DFT results

Within optB88-vdW, WSiC₂ (space group No. 160) is found to have a formation energy of 0.22 eV per atom. Within rev-vdW-DF2, InGaSe₂ (space group No. 156) (-1.5% [112̄0] uniaxial strain) is found to have an electron effective mass of 0.07 electron masses. Cd2SeTe (space group P3m1) (at 8 GPa) was studied in DFT-LDA (remark: without LO-TO splitting), where its highest zone-center phonon equals 224 cm⁻¹. NaLiTa₂O₆ (space group No. 146) (-4.5% [112̄0] uniaxial strain) was studied in PET-OMAD-S (machine-learned potential), where its energy relative to the unstrained cell equals 14.11 meV/atom and its uniaxial stress, positive in tension equals -8.736 GPa.